{"formula": "GaO", "sg": "Immm", "case": "(010) surface plane, 9.9 Å slab", "xc": "r²SCAN", "E_vac − E_CBM [eV]": 2.96}
{"formula": "NbOBr2", "case": "nanosheet", "xc": "HISS+SOC", "E_vac − E_CBM [eV]": 4.26}
{"formula": "Ni5Sn7", "sg": "I4mm", "case": "Bi incorporated on the Sn sublattice (BiSn) (site 3 of 3), substituted fraction x = 1/21", "xc": "LDA", "N(E) within ~0.4 eV of EF [states/eV per atom]": 0.477}
{"formula": "WHg2TlF6", "sg": "Immm", "xc": "HISS", "calculated band gap [eV]": 0.00}
{"formula": "MnGaGe", "sg": "P4/nmm", "case": "Sc incorporated on the Mn sublattice (ScMn), substituted fraction x = 1/8", "xc": "GGA-PBEsol", "substitutional energy [eV]": -0.29}
{"formula": "TiVC", "sg": "R3m", "case": "(11-20) surface, 7.5 Å film", "xc": "GGA-PBEsol", "calculated band gap [eV]": 0.00}
{"formula": "CdZn4Te5", "sg": "I-4", "xc": "GGA-PBEsol", "compression modulus [GPa]": 48}
{"formula": "LaCoN3", "sg": "C2/m", "case": "(010) surface, 6.0 Å film", "xc": "r²SCAN", "⟨dNN⟩ [Å]": 1.630, "geometric slab thickness excluding atomic radii [Å]": 4.341, "smallest interatomic separation [Å]": 1.172}
{"formula": "Pd5Au", "sg": "P4/mmm", "xc": "HSE", "N(E) within ~0.4 eV of EF [states/eV per atom]": 0.982}
{"formula": "MgAgCl3", "sg": "P-31m", "xc": "PET-OMat-S (machine-learned potential)", "C44 [GPa]": 2.65, "Poisson's ratio (Voigt–Reuss–Hill average)": 0.292}
{"formula": "Ag2HgGeSe3Te", "sg": "Cm", "xc": "GGA-PBEsol", "G_VRH [GPa]": 14.22, "polycrystalline Young's modulus (Hill) [GPa]": 38.70, "Poisson's ratio (Voigt–Reuss–Hill average)": 0.361, "vL (polycrystal) [km/s]": 3.160, "aggregate shear-wave velocity VS [km/s]": 1.473, "Debye temperature ΘD from the average sound velocity [K]": 164.5}
{"formula": "Ge3C", "sg": "R-3m", "case": "(11-20) surface, 7.3 Å film", "xc": "LDA", "calculated band gap [eV]": 0.00}